DFT results

transition-state theory on optB88-vdW//r2SCAN+rVV10 run on a-SiO2 (4.1 OH/nm²), (1,3-cyclohexadiene)(p-cymene)ruthenium adsorbed on a full inhibitor layer of (dimethylamino)trimethylsilane (bound by SiMe3(NMe2) + H* → SiC3H9* + C2H7N; 2.8 per nm²), less one molecule per cell,, 1.45 nm² cell (remark: not checked against measurements; one patch of a glass that a learned potential made; the slab has a lower form; with estimated vibrations) finished: Arrhenius activation energy of molecular desorption (250 °C) = 1.09 eV, log10 of the rate constant of molecular desorption in s⁻¹ (150 °C) = 5.9, log10 of the rate constant of molecular desorption in s⁻¹ (250 °C) = 8.4, log10 of the rate constant of molecular desorption in s⁻¹ (350 °C) = 10.1
transition-state theory on optB88-vdW//r2SCAN+rVV10 run on a-InGaZnO4 (6.9 OH/nm²), bis(ethylcyclopentadienyl)ruthenium adsorbed, 1.16 nm² cell (remark: not checked against measurements; crowded by its periodic images; one patch of a glass that a learned potential made; the slab has a lower form) finished: Arrhenius activation energy of molecular desorption (250 °C) = 1.30 eV, log10 of the rate constant of molecular desorption in s⁻¹ (150 °C) = 2.5, log10 of the rate constant of molecular desorption in s⁻¹ (250 °C) = 5.4, log10 of the rate constant of molecular desorption in s⁻¹ (350 °C) = 7.4, log10 of the rate constant of molecular desorption in s⁻¹ (450 °C) = 8.8
transition-state theory on r2SCAN+rVV10 run on Cl-covered Si(110), reaction H(g) + Cl* → HCl(g) (abstraction by a radical) at a surface Si atom, 1.25 nm² cell (remark: this method missed its lab check on barriers; includes the strain of a crowded layer) finished: log10 of the rate of crossing the barrier in s⁻¹ (from the gas at 1 Torr, per free site, 400 °C) = 5.1, log10 of the rate of crossing the barrier in s⁻¹ (from the gas at 1 Torr, per free site, 600 °C) = 5.3, log10 of the rate of crossing the barrier in s⁻¹ (from the gas at 1 Torr, per free site, 800 °C) = 5.4
r2SCAN+rVV10//rev-vdW-DF2 run on SiH3OC(CH3)(CHC(CH3)(O))(ads) → SiH2OC(CH3)(CHC(CH3)(O))(ads) + H(ads) on Ir(111) (remark: the same calculation in rev-vdW-DF2 missed its lab check; a lower, chelated state may have been missed; the barrier may be far too high, as the path may not begin at the reactant's lowest pose; it probably has a faster way to split; no saddle was found on the path; further bonds break past the saddle) finished: energy of the proposed path's top above the adsorbed reactant = 0.87 eV
optB88-vdW on rev-vdW-DF2 geometries run on bare Ru(0001), ordered monolayer of the thiol C11H24OS (R-SH → RS* + ½ H2, R = 11-hydroxyundecyl), 3.97 molecules per nm², 1 per cell (remark: not checked against measurements) finished: reaction energy per molecule (from the uncoated surface and the gas, negative if favourable) = -3.37 eV
scalar-relativistic CCSD(T) run on isolated neutral P–Sn atom pair, lowest electronic state found, relative to the separate atoms (remark: not checked against measurements) finished: interaction energy (0.6 Å apart) = 818.8 eV, interaction energy (0.7 Å apart) = 499.2 eV, interaction energy (0.8 Å apart) = 300.6 eV, interaction energy (0.9 Å apart) = 184.9 eV, interaction energy (1 Å apart) = 117.6 eV, interaction energy (1.1 Å apart) = 76.88 eV
transition-state theory on r2SCAN+rVV10 run on bare TiN(100), MoCl5 adsorbed on a full inhibitor layer of trimethoxy(phenyl)silane (bound by SiPh(OMe)3 → SiC8H11O2* + CH3O*; 1.1 per nm²), less one molecule per cell,, 1.78 nm² cell, gas at 10 Pa (remark: not checked against measurements; with estimated vibrations) finished: log10 of the equilibrium fractional coverage by the intact molecule, ignoring reactions (400 °C) = 0.0
transition-state theory on HSE06-D3(BJ)//r2SCAN+rVV10 run on amorphous Si3N4 with 4.3×10¹⁴ cm⁻² NH2 and 4.3×10¹⁴ cm⁻² NH, reaction [C5H7O2]* + Hf(NO3)4 → NO3* + [C5H7O2]Hf(NO3)3 at a full inhibitor layer of acetylacetone (enol) (bound by Hacac + NH2* → C5H7O2* + NH3; 3.4 per nm²), less one molecule per cell,, 1.16 nm² cell, gas at 10 Pa (remark: not checked against measurements; from a constrained structure, not a true saddle; its edge-sharing tetrahedra may be unusually reactive; one patch of a glass that a learned potential made; the slab has a lower form; with estimated vibrations) finished: log10 of the rate constant of the reaction from the adsorbed state in s⁻¹ (250 °C) = -15.0
ωB97M(2)//PBE0-D3(BJ) run on gas-phase reaction YCp3(OH2) → YCp3 + H2O (remark: not checked against measurements) finished: bond dissociation enthalpy at 298 K = 50.3 kJ/mol
DFT-r2SCAN run on 3C-SiC in F-43m, N on C's site next to a vacancy of C, in the lowest form on its migration path (remark: a rival form or path lies close; not checked against measurements) finished: lowest principal value of the elastic dipole (positive if it expands the crystal) (charge +1, Fermi level at the valence band top) = -15.0 eV, middle principal value of the elastic dipole (positive if it expands the crystal) (charge +1, Fermi level at the valence band top) = -12.9 eV, highest principal value of the elastic dipole (positive if it expands the crystal) (charge +1, Fermi level at the valence band top) = 8.2 eV
r2SCAN molecular dynamics run on bare Mo(110), one impact of a neutral 25 eV Ar atom, incident along the normal, on a line that passes 0.87 Å from Mo at the top and 0.84 Å from Mo 2.1 Å below the top, slab at 0 K, depths below the host's highest atom, negative above it (remark: one trajectory, not a mean) finished: kinetic energy of the slab (at 151.4 fs) = 4.00 eV, kinetic energy of the slab (at 319.4 fs) = 3.39 eV
r2SCAN ΔSCF on r2SCAN+rVV10 geometries run on amorphous HfO2 with 6.7 OH per nm², C atom (bonded to 3 H and Si; one of 2 alike) of intact adsorbed SiMe2(NMe2)2, coverage 0.84 per nm² (remark: its lab check passed, but had no case like this; one small patch, and a learned potential made the glass) finished: core-level C 1s binding energy (from the vacuum level of the adsorbate-free surface, calibrated to one measured line) = 288.66 eV
rev-vdW-DF2//r2SCAN+rVV10 run on Rh(111) whose terrace holds 9.1 F atoms per nm², etch step *RhF + *F → RhF2(g) (the Rh is an adatom, and takes F from the terrace), 0.99 nm² cell (remark: not checked against measurements; another form of the site takes a further ligand with no barrier; its electronic state is in doubt; r2SCAN+rVV10's magnetism here may be an artefact; the open-shell product is less sure) finished: reaction energy (to the separated products) = 1.35 eV
r2SCAN-D4//ωB97X-D3(BJ) run on the gas-phase dissociative ionization e⁻ + SnF → Sn + F⁺ + 2 e⁻ (remark: not checked against measurements; an atom's spin-orbit lowering may be too small) finished: thermochemical threshold energy at 0 K = 22.50 eV
HISS run on zincblende GeSi, N_Si, an ordered alloy, net spin 0 μB at charge +1 and 1 μB at charge 0 (remark: from an extrapolated curve; such barriers missed their lab check, and real ones can be far lower) finished: classical capture barrier from the configuration-coordinate curves (electron capture at charge +1) = 1.81 eV
DFT-r2SCAN run on amorphous In-Ga-Zn oxide (In:Ga:Zn = 10:1:1), In atom (bonded to 5 O; 2.57 Å from the defect) at interstitial H (charge -1; as a hydroxyl; nearest metals Zn at 2.3 Å, Ga at 2.4 Å, In at 2.6 Å, In at 2.6 Å and In at 2.9 Å) (remark: not checked against measurements; a learned potential made the glass; it may ionize in a larger cell; metals trap two of the electrons, and in HSE06 such forms are almost never as stable as charge +1; includes a lasting rearrangement of the glass; without the cell's charged background, about 0.2 eV higher per unit of positive charge; with the core hole its sign may differ) finished: initial-state In 1s binding-energy shift (relative to its element's mean in the defect-free film) = -0.01 eV, initial-state In 1s binding-energy shift (relative to the same atom without the defect) = 0.18 eV
DFT-r2SCAN run on polar orthorhombic Hf0.5Zr0.5O2 whose cation sites are 6.25% Gd and 3.12% Ti, with 1.56% of the O sites vacant to compensate, stress-free, one quasi-random Zr15Hf14Gd2TiO63 cell, lowest unconstrained path found for polarization reversal in 32 formula units (remark: not checked against measurements) finished: switching barrier = 23.9 meV per formula unit
r2SCAN+rVV10//rev-vdW-DF2 run on the reaction WO2Cl2* + AlH3* → AlH3Cl* + WO2Cl* on W(110) (remark: this method puts whole depositions too far uphill; a pose with a barely broken bond is lower) finished: reaction energy (each species adsorbed separately) = -0.75 eV
harmonic transition-state theory on optB88-vdW//rev-vdW-DF2 run on the reaction Ir(EtCp)(cod)* → Ir(cyclo[CH2CH2CHCHCH2CHCHCH])(EtCp)* + H* on Al/Ir-terminated IrAl(110) precovered with 4.5 Al per nm², 1.79 nm² cell, cod: 1,5-cyclooctadiene (remark: the same calculation in rev-vdW-DF2 missed its lab check on clean surfaces' barriers; may be too fast, as any rise to the separated fragments isn't counted) finished: log10 of the forward rate constant in s⁻¹ (200 °C) = 4.9, log10 of the forward rate constant in s⁻¹ (300 °C) = 6.3, log10 of the forward rate constant in s⁻¹ (400 °C) = 7.4, log10 of the reaction probability per collision from the gas (300 °C) = 0.0
one-shot HSE06 on r2SCAN+rVV10 orbitals and geometries run on unsupported (001) nanosheet comprising 6 cationic layers of orthorhombic Pca21-ZrO2, polar axis c, 1×2 cell, with 2 × (OH⁻ added on the positive face and H⁺ added on the negative face), doped with 2 N for O and 1 O vacancy per 53 Å² cell, dopants in the outermost cation layer at the polarization's positive face (remark: the same calculation in r2SCAN+rVV10 missed its lab check; includes a lasting rearrangement of the host; the doped film is only metastable with the dopants in the middle) finished: segregation energy from the film's middle (negative if favorable) = -0.962 eV per N
r2SCAN+rVV10 run on vacancy-compensated Sc-doped Pca2₁ Hf0.5Zr0.5O2, Sc on 6.25% of cation sites and vacancies on 1.56% of O sites, clamped to the polar phase's (001) plane at -3% biaxial strain, in its own lowest orientation, one quasi-random Hf15Zr15Sc2O63 cell finished: effective coordination number of Sc = 6.2, mean bond length of Sc = 2.127 Å, effective coordination number of Hf = 6.7, mean bond length of Hf = 2.120 Å, effective coordination number of Zr = 6.7, mean bond length of Zr = 2.132 Å
rev-vdW-DF2 run on reaction Mo(Cp)* → Mo* + (Cp)* on Mo/N-terminated β-Mo2N(001) (remark: this method puts whole depositions too far uphill) finished: reaction energy (each species adsorbed separately) = 0.76 eV
RPBE//r2SCAN+rVV10 run on rearranged form of hydroxylated hexagonal La2O3(0001), with OH, after adsorbing 5.0 HCl per nm², removal of one surface atom as H2O(g), 1.20 nm² cell (remark: not checked against measurements; a rebuilt layer, which a real surface needn't reach; an upper bound) finished: removal energy (at the easiest site found, with any ligands taken from the surface) = 1.24 eV